At the r2SCAN on r2SCAN+rVV10 geometries level, an N atom (in NH2; bonded to 2 H, and to 2 Ru of the surface) of the adsorbed product of the step NH3 → NH2* + H* (NH3 dissociates at a bond to H) on Ru(0001), with a quarter layer of O in hcp hollows (2×2) (coverage 0.99 per nm²) (remark: the product may have lower forms) shows a Bader charge of N (ground state) of -1.17 e, a Bader charge of N (with the core hole, counting its charge) of -1.20 e and an adsorbate's gain of Bader electrons with the core hole (which overstates the charge transfer) of 0.63.
At the r2SCAN on r2SCAN+rVV10 geometries level, an N atom (bonded to 2 C, and to Al of the surface) of intact adsorbed pyridine on clean AlN(10-10) slab (coverage 1.08 per nm²) (remark: less sure, as electrons probably drifted into a level that the hole pulls down) shows a Bader charge of N (with the core hole, counting its charge) of -1.30 e and an adsorbate's gain of Bader electrons with the core hole (which overstates the charge transfer) of 0.31.